HSE06 predicts that AlTiO3 in R32 has a calculated band gap of 1.23 eV. r2SCAN+rVV10 gives the (11-22) surface of BaSn2Te2 in P-3m1 (remark: perhaps lowered by a distortion) a surface energy of 0.46 J/m². r²SCAN gives interstitial N in Y10Ge5Sb in Amm2 a binding energy of one added N atom of 3.58 eV, a volume that one added N atom takes up of -5.0 Å³ and a change of the cell's net moment with one N atom added of 0.00 μB. r²SCAN predicts that Mo<sub>6</sub>Os in C2/m has a formation energy of 0.06 eV per atom. r²SCAN predicts that Mn8Ir9Au5Al4 in P4/mmm has a net magnetic moment of 0.00 μB per atom. r²SCAN predicts that Nb<sub>2</sub>WSi<sub>2</sub> in P4/mbm has a bulk modulus of 226 GPa. r2SCAN+rVV10 gives ZrNb<sub>2</sub>S<sub>6</sub> in P6<sub>3</sub>/mcm a volume of 20.5 Å³ per atom. When SnO2 (phase not stated) is measured, the band gap is 3.5 eV (before swift heavy ion irradiation). HSE06 gives anatase-type SnO<sub>2</sub> a calculated band gap of 3.48 eV. r²SCAN predicts that Hf<sub>4</sub>Pt<sub>2</sub>In<sub>5</sub> in P2/m has a net magnetic moment of 0.00 μB per atom. r²SCAN gives TiIrBe<sub>2</sub> in Fm-3m a net magnetic moment of 0.00 μB per atom. r²SCAN gives MnCoPtSn in Pmmn a bulk modulus of 163 GPa. r²SCAN predicts that Nd<sub>6</sub>ThSe<sub>8</sub> in Fm-3m has a formation energy of -2.09 eV per atom. r²SCAN gives the (001) surface plane of Zr<sub>3</sub>Pt<sub>2</sub>CuIn<sub>2</sub>Sb in Cm (remark: may be polar) a surface energy of 1.85 J/m². PBEsol predicts that Zr<sub>4</sub>SnB<sub>2</sub>N<sub>2</sub> in P-6m2 has a shear modulus of 121 GPa and a Young's modulus of 301 GPa. r²SCAN predicts that Mg3Mo2Al18 in Fd-3m has a net magnetic moment of 0.00 μB per atom. r²SCAN gives Al<sub>3</sub>GeS<sub>2</sub> in P3m1 a net magnetic moment of 0.00 μB per atom. r2SCAN+U+rVV10 gives MnSi<sub>2</sub>O<sub>6</sub> in P-1 a calculated band gap of 2.49 eV. DD-r2SCANH with spin-orbit coupling gives TaCu<sub>3</sub>Po<sub>4</sub> in P-43m a calculated band gap of 1.25 eV. r²SCAN gives Cu<sub>11</sub>ZnGa<sub>4</sub> in Cm a density of 8.81 g/cm³, an energy above competing phases of 10 meV/atom, a cohesive energy of 3.58 eV/atom and a states at Fermi level of 0.30 per eV per atom. HSE06 gives MgSn2F9 in P-1 a calculated band gap of 4.44 eV. r²SCAN gives ordered TiGe<sub>0.5</sub>Si<sub>1.5</sub> in Pmmn a formation energy of -0.50 eV per atom. HSE06 predicts that Cs<sub>2</sub>Mg<sub>2</sub>Se<sub>2</sub>S in I4/mmm has a formation energy of -1.28 eV per atom. r2SCAN+rVV10 gives RbKNb<sub>2</sub>Te<sub>4</sub> in P-3m1 a volume of 28.5 Å³ per atom. RPBE predicts that the (10-1) surface plane of Ba<sub>2</sub>Pd<sub>3</sub>PtTl<sub>2</sub>In<sub>2</sub> in C2 (remark: on (10−1), C next to Pt, O to Ba, In and Pd) has an energy of CO2's fragments side by side in RPBE of 0.16 eV.